According to r²SCAN, the O atom (of those within 4 Å) whose 1s level changes most at an O vacancy holding one H (charge +1) in indium gallium oxide (amorphous, 1 In per 1 Ga) (remark: such values missed their lab check; a learned potential made the glass; some sites aren't minima in HSE06; some sites include a lasting rearrangement of the glass) has a site-averaged magnitude of C_Q for ¹⁷O coordinated to 2 In and 2 Ga (4 sites) of 2.61 MHz, a site-averaged magnitude of C_Q for ¹⁷O coordinated to 3 In and 1 Ga (3 sites) of 2.58 MHz, a magnitude of the ¹⁷O quadrupole coupling constant C_Q (e²qQ/h), mean of 4 sites bonded to 4 In of 2.27 MHz and a site-averaged magnitude of C_Q for ¹⁷O coordinated to 1 In and 2 Ga (3 sites) of 4.52 MHz.

At the ωB97X-D3(BJ) level, the gas-phase Mo(CH₂CHCHCH₂)₂ + CH₄ → MoH(CH₂CHCHCH₂)₂(CH₃) oxidative addition transition state (2-step reaction in the singlet state, step 2) shows an imaginary-mode wavenumber (magnitude) of 745 cm⁻¹ and a net charge of the first reactant fragment from Hirshfeld population analysis of 0.06 e.

At the HSE level, the complex formed by C on the O site and Si on the Hf site in baddeleyite-type HfO₂ (charge -1, spin 1/2, on the O site with 4 Hf at a mean 2.20 Å, about C1 symmetry, nucleus: O with 3 Hf at 2.06 to 2.11 Å, 2.56 Å from the atom with the most spin) (remark: this charge is never the stable one) shows a p contribution to the site's PAW-sphere spin magnetisation of 0.061 electrons.

According to LAK on r²SCAN geometries, an O atom (bonded to 4 Zn; 3.85 Å from the defect) at an O vacancy holding one H (charge -1; as H on metal; the missing O was bonded to 1 Ga and 3 Zn; nearest metals Zn at 1.6 Å, Zn at 2.2 Å, Zn at 2.2 Å, Ga at 2.3 Å and Zn at 3.3 Å) in gallium zinc oxide (amorphous, 1 Ga per 5 Zn) (remark: such values missed their lab check; a learned potential made the glass; it may ionize in a larger cell; metals trap two of the electrons, and in HSE06 such forms are almost never as stable as charge +1; the sign means little, as η is near 1) has a C_Q(¹⁷O) of -1.54 MHz.